compound  case  functional  remark  insertion energy (from the gas phase, negative when bound) [eV]
amorphous SiBCN network in which 8% of the atoms are hydrogen (simulation cell Si$_{28}$B$_{24}$N$_{54}$C$_{8}$H$_{10}$)  one CH4 molecule, most stable site in a single supercell, center 3.06 Å from the nearest unperturbed host atom, shortest guest–host distance d(H–B) = 2.61 Å  PBE0-D3(BJ) on r2SCAN+rVV10 geometries  not checked against measurements; the glass is a bond-switching model; bonds of the glass change; for the intact gas, which may also react with the glass; counted from a lower form of the glass  -0.35